Calculated properties

A neutral missing S atom (V_S) (next to 4 Zn) in ordered Cd0.4Zn0.6S0.6Se0.4 (Cm) (30 atoms per supercell, pure elements as reference) was studied in GAM (remark: doubtful: it includes the strain energy of another functional's geometry), where its defect formation energy equals 3.10 eV.
Within r2SCAN, neutral H in an interstitial position (H_i) in Ba4SrAu2O8 (I4/mmm) (60 atoms per supercell, pure elements as reference) is found to have a defect formation energy of 1.72 eV.
Within PBEsol, neutral H in an interstitial position (H_i) in Zn3SSe2 (P3m1) (36 atoms per supercell, pure elements as reference) is found to have a defect formation energy of 2.21 eV.
Neutral Ar in an interstitial position (Ar_i) in Mg14AlSn (Amm2) (32 atoms per supercell, pure elements as reference) was studied in r2SCAN-L (remark: doubtful: it includes the strain energy of another functional's geometry), where its defect formation energy equals 4.36 eV.
Neutral N in an interstitial position (N_i) in Ba2Sr2Pd (P4/mmm) (30 atoms per supercell, pure elements as reference) was studied in HSE06 (remark: doubtful: it includes the strain energy of another functional's geometry), where its defect formation energy equals -0.89 eV.
A neutral O vacancy in SrCuTeO6 (P312) (27-atom cell, from the pure elements) was studied in SevenNet-l3i5 (machine-learned potential), where its defect formation energy equals 0.35 eV.
Within LDA, a neutral Bi vacancy in Ti4CuBi2 (C2/c) (28-atom cell, from the pure elements) (remark: doubtful: it includes the strain energy of another functional's geometry) is found to have a defect formation energy of 3.37 eV.
A neutral missing Mo atom (V_Mo) (next to 8 Mo) in TaMo2 (P-3m1) (36-atom supercell, Mo-rich conditions) was studied in r2SCAN, where its defect formation energy equals 4.81 eV.
Within SevenNet-0 (machine-learned potential), a neutral missing F atom (V_F) (site 2 of 3) in monoclinic Rb2KYF6 (40 atoms per supercell, pure elements as reference) is found to have a defect formation energy of 4.35 eV.
Neutral Al on the Li site (Al_Li) in Rb2LiAlH6 (P-3m1) (60 atoms per supercell, pure elements as reference) was studied in HSE06, where its defect formation energy equals 3.24 eV.
A neutral missing Au atom (V_Au) in Au2Cu3 (R-3m) (35-atom supercell, Cu-rich conditions) was studied in BEEF-vdW (remark: doubtful: it includes the strain energy of another functional's geometry), where its defect formation energy equals 0.86 eV.
Within BEEF-vdW, a neutral missing O atom (Va_O) (site 1 of 4) in V3MnO8 (C2) (24 atoms per supercell, pure elements as reference) (remark: not the ground state; doubtful: it includes the strain energy of another functional's geometry) is found to have a defect formation energy of 4.40 eV.